Computed values

Cu8 La6 O3 P8 (C222, no. 21)
functional: DFT (r2SCAN)
La 5d projected DOS at the Fermi level (states/eV per La atom): 0.12
La 4f projected DOS at the Fermi level (states/eV per La atom): 0.041
Cu 3d projected DOS at the Fermi level (states/eV per Cu atom): 0.066
P 3p projected DOS at the Fermi level (states/eV per P atom): 0.17
O 2p projected DOS at the Fermi level (states/eV per O atom): 0.009

Ag5 Y3 Zn6 (Immm, no. 71)
functional: DFT (r2SCAN)
Y 4d projected DOS at the Fermi level (states/eV per Y atom): 0.99
Ag 4d projected DOS at the Fermi level (states/eV per Ag atom): 0.042
Zn 3d projected DOS at the Fermi level (states/eV per Zn atom): 0.007